Computed values

With r2SCAN, we obtain for monoclinic Sr₄WN₄Cl₂ in P2₁/m a nearest neighbours (W–N) of 1.86 Å, a nearest neighbours (Sr–N) of 2.49 Å and a nearest neighbours (Sr–Cl) of 2.96 Å.

Calculations on LiBiCu2F8 in I422 with r2SCAN yield a nearest neighbours (Cu–F) of 1.90 Å, a nearest neighbours (Li–F) of 2.31 Å and a nearest neighbours (Bi–F) of 2.35 Å.

With r2SCAN, we obtain for Mn3Ni2Pt3 in Immm a nearest neighbours (Mn–Ni) of 2.53 Å, a nearest neighbours (Ni–Pt) of 2.59 Å and a nearest neighbours (Mn–Pt) of 2.68 Å.

With r2SCAN, we obtain for NbV2C2 in R-3m a nearest neighbours (V–C) of 2.01 Å and a nearest neighbours (Nb–C) of 2.23 Å.

With r2SCAN, we obtain for tetragonal Ti₂Ni₉Pd in P4/mmm a nearest neighbours (Ti–Ni) of 2.49 Å, a nearest neighbours (Ni–Ni) of 2.51 Å and a nearest neighbours (Ni–Pd) of 2.53 Å.

Calculations on MgRhCuAg in F-43m with r2SCAN yield a nearest neighbours (Mg–Ag) of 2.66 Å, a nearest neighbours (Mg–Rh) of 2.66 Å and a nearest neighbours (Rh–Cu) of 2.66 Å.

With r2SCAN, we obtain for orthorhombic YAg₂InS₄ in Imma a nearest neighbours (In–S) of 2.63 Å, a nearest neighbours (Ag–S) of 2.69 Å and a nearest neighbours (Y–S) of 2.74 Å.

Calculations on monoclinic K₂PO₄ in P2₁/c with r2SCAN yield a nearest neighbours (O–O) of 1.49 Å, a nearest neighbours (P–O) of 1.51 Å and a nearest neighbours (K–O) of 2.66 Å.

Calculations on monoclinic LiCeSn₂Br₈ in P2/m with r2SCAN+U yield a nearest neighbours (Li–Br) of 2.74 Å, a nearest neighbours (Sn–Br) of 2.84 Å and a nearest neighbours (Ce–Br) of 2.91 Å.

Calculations on cubic K₂PdH₆ in Fm-3m with r2SCAN yield a nearest neighbours (Pd–H) of 1.63 Å and a nearest neighbours (K–H) of 2.90 Å.

Calculations on La2Ni3Zn in Fmmm with r2SCAN yield a nearest neighbours (Ni–Ni) of 2.36 Å, a nearest neighbours (Ni–Zn) of 2.43 Å, a nearest neighbours (La–Ni) of 3.08 Å and a nearest neighbours (La–Zn) of 3.13 Å.

With r2SCAN, we obtain for monoclinic Ag₃As₂Se₄ in C2/c a nearest neighbours (As–Se) of 2.38 Å and a nearest neighbours (Ag–Se) of 2.60 Å.